Computed values

formula	symmetry	functional	result
C$_{11}$H$_{19}$NO$_{8}$	P2$_{1}$	r2SCAN+rVV10	hole mass (along b) 22 m_e
Cu5SnO4(BO3)2	P21/c	r²SCAN	hole mass (at 2° from a) 3.2 m_e; hole mass (along b) 5.7 m_e; hole mass (at 2° from the normal to the ab plane) 6.8 m_e
β-copper(I) tetraiodomercurate(II)	I-42m	r2SCAN+rVV10	hole mass (in the ab plane) 0.99 m_e; hole mass (along c) 1.3 m_e
SrMgO$_{2}$	Pnma	r²SCAN	hole mass (along a) 0.95 m_e; hole mass (along b) 14 m_e; hole mass (along c) 15 m_e
CuMnInSe3	Cm	r2SCAN+rVV10	hole mass (along b) 0.35 m_e; hole mass (along c) 2.5 m_e
SrFe$_{2}$(SO$_{3}$)$_{4}$	P2/m	r2SCAN+U	hole mass (at 6° from [10−1]) 3.0 m_e; hole mass (at 5° from [101]) 6.6 m_e; hole mass (along b) 17 m_e
WSi$_{2}$O$_{6}$	C2/c	r2SCAN+U	hole mass (at 21° from a) 2.9 m_e; hole mass (along b) 6.1 m_e; hole mass (at 21° from the normal to the ab plane) 6.3 m_e
Rb$_{3}$Br$_{2}$Cl	P-3m1	r2SCAN+rVV10	hole mass (in the ab plane) 3.7 m_e; hole mass (along c) 23 m_e
PbLuF$_{5}$	C2/c	r²SCAN	hole mass (at 13° from [10−1]) 3.2 m_e; hole mass (at 3° from [101]) 4.5 m_e; hole mass (along b) 8.2 m_e
calcium carbonate	Ama2	r²SCAN	hole mass (along a) 1.8 m_e; hole mass (along c) 4.4 m_e; hole mass (along b) 14 m_e
Cu3(P2O7)2	P-1	r²SCAN	hole mass (at 9° from [10−1]) 3.7 m_e; hole mass (at 16° from b) 7.0 m_e; hole mass (at 31° from [1−11]) 26 m_e
CsScP$_{2}$S$_{7}$	C2	r2SCAN+rVV10	hole mass (at 9° from [10−1]) 1.5 m_e; hole mass (at 7° from [101]) 3.1 m_e; hole mass (along b) 4.0 m_e
Na2CaFeCl6	P1	r2SCAN+U	hole mass (along [101]) 7.1 m_e
LiAlP$_{2}$S$_{6}$	C2/c	r2SCAN+rVV10	hole mass (at 20° from a) 1.3 m_e; hole mass (at 20° from the normal to the ab plane) 2.5 m_e; hole mass (along b) 5.5 m_e
HgFe$_{2}$S$_{2}$	I4/mmm	r2SCAN+rVV10	hole mass (in the ab plane) 0.64 m_e; hole mass (along c) 1.6 m_e
Ca$_{2}$AgF$_{6}$	P-1	r²SCAN	hole mass (at 11° from a) 3.1 m_e; hole mass (at 21° from [01−1]) 5.3 m_e; hole mass (at 16° from the normal to the ab plane) 8.6 m_e